| Compound | Symmetry | System | Functional | Remark | Result |
|---|---|---|---|---|---|
| SnGe5Se12 | C2 | uniaxial [100] strain of -1% | PBEsol | - | energy relative to the unstrained structure 0.243 meV atom⁻¹; uniaxial tensile stress (negative in compression) -0.240 GPa |
| KPF6 | R-3 | [0001], [11-20] shear strain component = +1.8% | r2SCAN | - | energy relative to the unstrained structure 0.118 meV atom⁻¹; stress in shear 0.148 GPa |
| CaIrO3-type MgGeO3 | - | +1% (001) biaxial strain | PET-OMAD-S (machine-learned potential) | - | energy relative to the unstrained structure 2.286 meV atom⁻¹; average in-plane stress (tensile positive) 3.911 GPa |
| Ni6Co2FeMn3 | Pmm2 | (001)-plane biaxial strain: +2%, cell clamped out of plane | MEAM (force field) | - | energy relative to the unstrained structure 11.05 meV atom⁻¹; average in-plane stress (tensile positive) 7.399 GPa |
| BiAs7S12 | Pm | +0.8% biaxial strain in the (010) plane | rVV10 | - | energy relative to the unstrained structure 0.406 meV atom⁻¹; average in-plane stress (tensile positive) 0.341 GPa |
| InBi | P4/nmm | -3.6% biaxial strain in the (100) plane, other dimensions held | PET-OMat-S (machine-learned potential) | - | energy relative to the unstrained structure 21.68 meV atom⁻¹; average in-plane stress (tensile positive) -3.087 GPa |
| YLuAu6 | Pmm2 | +0.75% uniaxial strain along [001] | PET-OMat-S (machine-learned potential) | - | energy relative to the unstrained structure 0.366 meV atom⁻¹; uniaxial tensile stress (negative in compression) 0.785 GPa |
| Ga10NiLa2 | I4/mmm | +1% (100) biaxial strain | PBEsol | doubtful | energy relative to the unstrained structure 0.979 meV atom⁻¹ |
| FeCo2B | Pnma | -0.5% biaxial strain in the (100) plane | MACE-MPA-0 (machine-learned potential) | - | energy relative to the unstrained structure 0.462 meV atom⁻¹; average in-plane stress (tensile positive) -1.527 GPa |
| Hf4MoWPb2 | P4/mmm | +1% biaxial strain in the (100) plane | PBEsol | doubtful | energy relative to the unstrained structure 1.688 meV atom⁻¹ |
| NiSrBaSbO6 | F-43m | (001)-plane biaxial strain: +2%, cell clamped out of plane | PET-MAD-S 1.6 (machine-learned potential) | - | energy relative to the unstrained structure 10.09 meV atom⁻¹; average in-plane stress (tensile positive) 6.114 GPa |
| Ni5Ti | Cmmm | +0.75% (001) biaxial strain | MEAM (force field) | - | energy relative to the unstrained structure 1.159 meV atom⁻¹; average in-plane stress (tensile positive) 2.104 GPa |
| monoclinic TaInO4 | - | [100], [010] shear strain component = +2.25% | MACE-MPA-0 (machine-learned potential) | - | energy relative to the unstrained structure 1.019 meV atom⁻¹; stress in shear 1.168 GPa |
| Al6CuAgNi2 | P3m1 | [0001], [11-20] shear strain component = +1.5% | MACE-MPA-0 (machine-learned potential) | - | energy relative to the unstrained structure 0.629 meV atom⁻¹; stress in shear 0.895 GPa |
| Co2Ta | Fd-3m | -1.5% (001) biaxial strain | EAM (force field) | - | energy relative to the unstrained structure 4.635 meV atom⁻¹; average in-plane stress (tensile positive) -3.863 GPa |
| GaZnAg2Y4 | R-3m | [1-100], [11-20] shear strain component = +3.38% | SevenNet-0 (machine-learned potential) | - | energy relative to the unstrained structure 1.338 meV atom⁻¹; stress in shear 0.535 GPa |
| PbTe | P63/mmc | uniaxial [0001] strain of +2% | LDA | - | energy relative to the unstrained structure 2.183 meV atom⁻¹; uniaxial tensile stress (negative in compression) 1.043 GPa |
| In5P2Bi2Sb | C2 | -1.5% (001) biaxial strain | PET-OMAD-S (machine-learned potential) | - | energy relative to the unstrained structure 3.223 meV atom⁻¹; average in-plane stress (tensile positive) -1.066 GPa |
| BaCa5O6 | C2/m | +1.5% biaxial strain in the (001) plane | SevenNet-l3i5 (machine-learned potential) | - | energy relative to the unstrained structure 4.016 meV atom⁻¹; average in-plane stress (tensile positive) 2.709 GPa |
| Ga2Al2NP3 | P3m1 | +1.5% uniaxial strain along [0001] | PBEsol | - | energy relative to the unstrained structure 2.257 meV atom⁻¹; uniaxial tensile stress (negative in compression) 2.711 GPa |
| Sc2Sr2O5 | P4/mmm | -0.75% (100) biaxial strain | PBEsol | - | energy relative to the unstrained structure 0.499 meV atom⁻¹; average in-plane stress (tensile positive) -0.731 GPa |
| MoW4Ta5 | P4/mmm | uniaxial [110] strain of -3% | EAM (force field) | - | energy relative to the unstrained structure 12.94 meV atom⁻¹; uniaxial tensile stress (negative in compression) -8.065 GPa |
| Sc3Ga2Al2N7 | R3m | -1.2% uniaxial strain along [11-20] | PET-OMat-S+D3(BJ) (machine-learned potential) | - | energy relative to the unstrained structure 1.692 meV atom⁻¹; uniaxial tensile stress (negative in compression) -4.618 GPa |
| Ni3Pt2Co3Fe8 | Amm2 | (100)-plane biaxial strain: +1.6%, cell clamped out of plane | PET-OMat-S (machine-learned potential) | - | energy relative to the unstrained structure 7.383 meV atom⁻¹; average in-plane stress (tensile positive) 5.973 GPa |